Simulation summary

Sr2Ba2P2O (space group I4/mmm, No. 139) / r2SCAN+rVV10 / elastic constant (C11) 112 GPa / elastic constant (C12) 24.8 GPa / elastic constant (C13) 24.3 GPa / elastic constant (C33) 97.3 GPa / elastic constant (C44) 23.3 GPa / elastic constant (C66) 37.5 GPa
ordered CaMg1.5Cd0.5 (space group P6_3/mmc, No. 194) / r2SCAN meta-GGA / mean Bader basin volume (Ca) 17.6 Å³ / mean Bader basin volume (Mg) 23.7 Å³ / mean Bader basin volume (Cd) 55.3 Å³
ZnCa2SrN (space group P4/mmm, No. 123) / r2SCAN+rVV10 / permittivity at 633 nm (ε1) 3.4 / permittivity at 633 nm (ε2) 4.6
Cu3BaLi4F12 (space group Im-3, No. 204) / r2SCAN+U / field gradient's asymmetry (Cu) 0.06 / quadrupole coupling size (Cu) 87.0 MHz / highest NQR line (Cu) 43.5 MHz / field gradient Vzz (F) 7.45 ×10²¹ V/m² / field gradient's asymmetry (F) 0.27